{"formula": "amorphous indium-gallium oxide (1:5 In:Ga)", "case": "O atom (bonded to 3 Ga at 1.81 to 2.04 Å), no defects, quench #2", "xc": "r²SCAN with semicore states", "remark": "such values missed their lab check; a learned potential made the glass", "quadrupole coupling C_Q of ¹⁷O [MHz]": 4.82}
{"formula": "F/Mo(110) with 4.8 F atoms nm⁻² adsorbed on the originally clean surface", "case": "reaction HF(g) → F(surface) + 1/2 H2(g), 0.84 nm² surface cell", "xc": "r²SCAN+rVV10", "remark": "this method missed its lab check", "mean reaction energy (from zero up to this coverage) [eV]": -1.55}
{"formula": "wurtzite AlN with La on 16.7% of the cation sites", "case": "(0001) film at +1% biaxial strain, one quasi-random Al40La8N48 cell", "xc": "HSE06 on r²SCAN+rVV10 geometries", "remark": "this method missed its lab check", "calculated band gap (counting any defect levels) [eV]": 3.6}
{"formula": "bare Si0.25Ge0.75(001)-2×1 surface", "case": "reaction AsH3(g) → AsH2* + H* (dissociative adsorption) at the two atoms of one dimer (bare Si and bare Si), 2.51 nm² surface cell", "xc": "HSE06-D3(BJ)//r²SCAN+rVV10", "remark": "r2SCAN+rVV10 missed its lab check on barriers; one random arrangement of the alloy", "activation barrier (from the adsorbed state) [eV]": 0.70, "transition-state energy (relative to the separated reactants) [eV]": -0.48, "reverse barrier [eV]": 2.04}
{"formula": "4H-SiC(0001) passivated with hydrogen except at the sites involved", "case": "reaction CH3* + H* → CH4(g) (recombinative desorption) at two neighbouring top atoms (Si-CH3 and Si-H), 0.98 nm² supercell", "xc": "transition-state theory on rev-vdW-DF2//r²SCAN+rVV10", "remark": "r2SCAN+rVV10 missed its lab check on barriers; a spin crossing wasn't calculated", "log10 of the rate constant of crossing the barrier in s⁻¹ (1100 °C)": 2.2, "log10 of the rate constant of crossing the barrier in s⁻¹ (1350 °C)": 4.0, "log10 of the rate constant of crossing the barrier in s⁻¹ (1600 °C)": 5.3}
{"formula": "Si0.5Ge0.5(100)-(2×1), with one F on each dimer atom", "case": "etch step F2(g) → F (on a further Ge) + F (on a further Si), with the surface's Ge-Si parted (the first reaction of F2 near the Si-Ge back bond of (*Ge)SiF3; once the site has reacted with 2 F2), at a site where one Ge atom starts bonded to Si at 2.36, Ge at 2.43, Ge at 2.44, Ge at 2.45 Å, 1.22 nm² cell", "xc": "rev-vdW-DF2//r²SCAN+rVV10", "remark": "r2SCAN+rVV10 missed its lab check on barriers; another bond may react more easily; one random arrangement of the alloy; the saddle may be that of another motion", "activation barrier (from the adsorbed state) [eV]": 0.08, "transition-state energy (relative to the separated reactants) [eV]": -0.02, "reverse barrier [eV]": 7.15, "overall barrier (largest rise from any state to a later one) [eV]": 0.08}
{"formula": "free pair of neutral arsenic and mercury atoms", "case": "most stable electronic state found, E = 0 for the dissociated atoms", "xc": "scalar-relativistic ωB97M-V", "remark": "not checked against measurements", "interaction energy (1.4 Å apart) [eV]": 36.25, "interaction energy (1.5 Å apart) [eV]": 23.40, "interaction energy (1.6 Å apart) [eV]": 15.07, "interaction energy (1.8 Å apart) [eV]": 6.128, "interaction energy (2 Å apart) [eV]": 2.424, "interaction energy (2.2 Å apart) [eV]": 1.024}
{"formula": "gas-phase ligand exchange between HfF4 and Si2H6 to form HfHF3 and SiH3SiH2F", "xc": "PBE0-D3(BJ)//ωB97X-D3(BJ)", "remark": "not checked against measurements; the saddle lies below the separated products", "activation enthalpy at 298 K (from separated reactants, singlet path) [kJ/mol]": 87.6}
{"formula": "gas-phase reaction CH3CHCHC(CH3)O → CH3CHCHCO + CH3", "xc": "rev-vdW-DF2//PBE0-D3(BJ)", "reaction enthalpy at 298 K [kJ/mol]": 336.2}
{"formula": "reaction SiCl2F2* → SiClF2* + Cl* on Ru/Si-terminated CsCl-type RuSi(110)", "xc": "r²SCAN+rVV10//rev-vdW-DF2", "remark": "the same calculation in rev-vdW-DF2 missed its lab check", "activation barrier from the adsorbed reactant [eV]": 0.67, "energy of the transition state relative to the gas-phase reactant [eV]": 0.25}
{"formula": "aqueous Si-O bond rupture in the SiF3-OSi(NH2)3 cluster model of Si oxynitride with F⁻ as the etching species", "case": "3 additional explicit water molecules, 1 M etchant, associative mechanism", "xc": "ωB97M-V/C-PCM//B3LYP-D4", "remark": "this method missed its lab check; no saddle was found, so a constrained structure stands in for it; in ωB97M-V/SMD it lies below a neighboring minimum, so is no barrier from that side", "Gibbs energy of the first transition state relative to the separated reactants (Si-F forms, 25 °C) [kJ/mol]": 42.4}
{"formula": "reaction Ta(HN(CH3)2)(N(CH3)2)(NH2)* → Ta(N(CH3)2)(NH2)* + HN(CH3)2* on N-terminated ε-TaN(10-11)", "xc": "harmonic transition-state theory on optB88-vdW//rev-vdW-DF2", "remark": "the same calculation in rev-vdW-DF2 missed its lab check on barriers", "log10 of the forward rate constant in s⁻¹ (200 °C)": 5.9, "log10 of the forward rate constant in s⁻¹ (300 °C)": 7.5, "log10 of the forward rate constant in s⁻¹ (400 °C)": 8.5, "log10 of the backward rate constant in s⁻¹ (300 °C, per site at unit coverages)": 1.3}
{"formula": "β-Ga2O3", "case": "point defect Cu_i, +1 charge state, 1 × 10²⁰ defects per cm³, excluding scattering by free carriers, isotropic average", "xc": "HSE06 (partly with r²SCAN force constants) + T-matrix and Boltzmann transport", "remark": "the same calculation in r2SCAN missed its lab check on dopants that give free carriers; the defect's scattering is probably a little low", "lattice thermal conductivity at 200 K [W/(m K)]": 21.2, "lattice thermal conductivity at 400 K [W/(m K)]": 10.3, "lattice thermal conductivity at 600 K [W/(m K)]": 6.98}
{"formula": "MoNBr2* decomposition to MoNBr* + Br* over Mo/N-terminated β-Mo2N(001)", "xc": "optB88-vdW//rev-vdW-DF2", "remark": "the same calculation in rev-vdW-DF2 missed its lab check; the saddle has no imaginary mode on a rigid slab; an earlier saddle may be higher", "activation barrier from the adsorbed reactant [eV]": 0.17}
{"formula": "Lu5Pt3", "sg": "P63/mcm", "case": "r2SCAN structure", "xc": "r²SCAN + Boltzmann transport with a constant mean free path", "remark": "this method missed its lab check; the bands' parts of the mean Hall coefficient nearly cancel, so unequal scattering could change even its sign", "apparent carrier density from the size of the mean Hall coefficient at 295 K [×10²² cm⁻³]": 20.0, "Hall mobility at 295 K per nm of mean free path [cm²/(V s)]": 0.169}
{"formula": "Pca2₁ HfO2 with Lu on 6.25% and Ta on 6.25% of the cation sites", "case": "zero stress, one Hf28Lu2Ta2O64 special quasirandom structure (SQS)", "xc": "DFT-HSE06", "remark": "not checked against measurements", "calculated band gap (counting any defect levels) [eV]": 5.4}
{"formula": "SiBr2 adsorbed on Si-terminated TiSi(210) (axes b < c < a)", "xc": "rev-vdW-DF2", "remark": "this method missed its lab check on binding energies", "harmonic free energy of adsorption at 10 Pa (200 °C) [eV]": -1.38, "harmonic free energy of adsorption at 10 Pa (300 °C) [eV]": -1.12, "harmonic free energy of adsorption at 10 Pa (400 °C) [eV]": -0.86}
{"formula": "a-InGaZnO4 at a low density of 4.75 g/cm³", "case": "O atom (bonded to 2 In, 1 Ga and 1 Zn; 2.85 Å from the defect) at an O vacancy (charge 0; the missing O was bonded to 2 In, 1 Ga and 1 Zn; nearest metals Zn at 1.8 Å, Ga at 1.9 Å, In at 2.6 Å, In at 2.6 Å and Ga at 3.3 Å)", "xc": "HSE06 on r²SCAN geometries", "remark": "such values missed their lab check; a learned potential made the glass", "quadrupole coupling C_Q of ¹⁷O [MHz]": 3.08}
{"formula": "gaseous SiCl2BrI⁺", "case": "doublet, cation of: bromodichloroiodosilane", "xc": "ωB97X-D3(BJ)", "Cl-Si-I angle [degrees]": 112}
{"formula": "gas-phase dissociative ionization e⁻ + In(allyl)2 → In(allyl) + allyl⁺ + 2 e⁻", "xc": "r²SCAN-D4//ωB97X-D3(BJ)", "remark": "not checked against measurements; a structure keeps a stray imaginary mode", "thermochemical threshold energy at 0 K [eV]": 8.52}
{"formula": "Al3Nb", "sg": "I4/mmm, No. 139", "case": "point defect Mg_Al, Al on 4d in the ideal crystal, tetragonal D0_22 polymorph", "xc": "DFT-r2SCAN", "remark": "not checked against measurements", "formation energy relative to that of Mg's most stable site (extreme Al-rich limit, where a native defect costs no energy) [eV]": 1.41, "formation energy relative to that of Mg's most stable site (extreme Nb-rich limit, where a native defect costs no energy) [eV]": 0.18, "formation energy relative to that of Mg's most stable site (chemical potentials midway between their two extremes) [eV]": 0.18}
{"formula": "the gas-phase reaction ZrF(OMe)3 → ZrF(OMe)2 + OMe", "xc": "a collision-limit estimate on CCSD(T)//PBE0-D3(BJ)", "remark": "not checked against measurements", "log10 of an upper bound on the high-pressure rate constant in s⁻¹ (200 °C)": -33.0, "log10 of an upper bound on the high-pressure rate constant in s⁻¹ (300 °C)": -23.6, "log10 of an upper bound on the high-pressure rate constant in s⁻¹ (400 °C)": -17.1}
{"formula": "reaction AlH3(N(CH3)3)* → AlH2(N(CH3)3)* + H* on Al-terminated RuAl(100) precovered with 22.3 Ru per nm²", "case": "surface cell area 1.07 nm²", "xc": "r²SCAN+rVV10//rev-vdW-DF2", "remark": "the same calculation in rev-vdW-DF2 missed its lab check on clean surfaces' barriers; may include the slab's own magnetism; the layer is metastable", "energy of the transition state relative to the gas-phase reactant [eV]": -5.60, "energy of the transition state less that on the clean surface, both relative to the gas [eV]": -4.28}
{"formula": "the gas-phase ion-pair formation e⁻ + MoH2Cl3 → MoH2Cl2⁺ (rearranged) + Cl⁻ + e⁻", "xc": "ωB97M-V//ωB97X-D3(BJ)", "remark": "not checked against measurements; a ground state's spin is unsure", "thermochemical threshold energy at 0 K [eV]": 8.35}
{"formula": "lone palladium adatom on Pd(111)", "xc": "transition-state theory on r²SCAN+rVV10 with PBEsol's prefactor", "remark": "this method missed its lab check on barriers; the slab's magnetism may be an artefact; only a scale, as the barrier is under 3 kT", "rate per path of hopping in the easiest direction (250 °C) [s⁻¹]": 1.2e+11, "rate per path of hopping in the easiest direction (400 °C) [s⁻¹]": 2.2e+11}
{"formula": "reaction Ti(N(CH3)2)4(g) + 3 Al(CH3)3(g) → Al3Ti(s) + 4 CH3NCH2(g) + 5/2 C2H6(g) + 4 CH4(g)", "xc": "r²SCAN+rVV10//rev-vdW-DF2", "remark": "this method missed its lab check, putting depositions too far uphill", "electronic reaction energy [eV]": 0.99, "reaction free energy with each gas at 1 bar (200 °C) [eV]": -2.40, "reaction free energy with each gas at 1 bar (300 °C) [eV]": -3.08, "reaction free energy with each gas at 1 bar (400 °C) [eV]": -3.73}
{"formula": "F-43m InAs with [S_As] = 1.1×10²¹ cm⁻³ (6.25% of As sites)", "case": "ordered neutral dopants, r2SCAN+rVV10 lattice parameters of the pristine host, spin-orbit coupling neglected", "xc": "LAK on r²SCAN geometries", "remark": "not checked against measurements", "number of free electrons per dopant": 1}
{"formula": "F-terminated amorphous Al2O3 (7.2 F nm⁻²)", "case": "B atom (bonded to 3 Cl, and to O of the surface) of intact adsorbed BCl3, surface concentration Γ = 0.90 nm⁻²", "xc": "PBEsol ΔSCF on r²SCAN+rVV10 geometries", "remark": "not checked against measurements; one small patch, and a learned potential made the glass; the surface is metastable, as it has a lower form; partly dissociated, with a bond stretched by over 18%; at best metastable, as a reacted form is lower; a bond of the surface opens", "core-level B 1s binding-energy shift (relative to B bonded to 3 Cl in gaseous BCl3) [eV]": -0.57}
{"formula": "bare Co(0001)", "case": "Al atom (in AlCl; bonded to Cl, and to 3 Co of the surface) of reacted AlCl3 (split into AlCl (on Co) and 2 × Cl (on Co)), coverage 1.19 per nm²", "xc": "RPBE ΔSCF on r²SCAN+rVV10 geometries", "remark": "not checked against measurements; other products may be lower", "core-level Al 2p3/2 binding-energy shift (relative to Al bonded to 3 Cl in gaseous AlCl3, after adding the adsorbate-free surface's work function) [eV]": -4.60}
{"formula": "wurtzite ZnO with Mg on 33.3% of the cation sites", "case": "(0001) film at -2% biaxial strain, one quasi-random Zn32Mg16O48 cell, single domain", "xc": "r²SCAN+rVV10", "clamped-ion piezoelectric constant e33 [C/m²]": -0.54, "internal-strain part of the piezoelectric constant e33 [C/m²]": 1.70, "clamped-ion elastic constant C33 [GPa]": 327}
{"formula": "face-centred cubic Cu(111) / N / face-centred cubic Cu(111) stack with N at 3 × 10¹⁴ cm⁻²", "case": "stacking from bottom to top, close-packed rows parallel, leads aligned", "xc": "RPBE", "remark": "the same calculation in r2SCAN missed its lab check; an idealized interface", "work of separation (at the weakest cut) [J/m²]": 1.98}
{"formula": "amorphous In-Ga-Zn oxide (In:Ga:Zn = 1:1:4)", "case": "Zn atom (neighbours O at 1.95, 1.96 and 1.97 Å; nearest metal Zn at 2.84 Å; 2.08 Å from the defect) with the most spin in its sphere at an O vacancy (charge +1; the missing O was bonded to 4 Zn; nearest metals Zn at 1.9 Å, Zn at 2.1 Å, Zn at 2.3 Å, Zn at 3.1 Å and In at 3.5 Å)", "xc": "HSE06 on r²SCAN geometries", "remark": "not checked against measurements; a learned potential made the glass; the isotropic part lacks core polarization; this form is never the stable one in HSE06", "isotropic ⁶⁷Zn hyperfine coupling [MHz]": 253, "principal ⁶⁷Zn hyperfine value (smallest in size) [MHz]": 243, "principal ⁶⁷Zn hyperfine value (middle in size) [MHz]": 243, "principal ⁶⁷Zn hyperfine value (largest in size) [MHz]": 272}